Computed values

r2SCAN+rVV10 predicts that the reaction O-H* + AlH3(NMe3) → O-AlH2(NMe3)* + H2 (first ligand exchange) on low-cristobalite SiO₂(101) carrying 4.9 single (Q³) SiOH groups per 100 Å² (periodic cell with a 1.63 nm² cross section) has a length of the new aluminum–oxygen bond in the reaction product of 1.73 Å.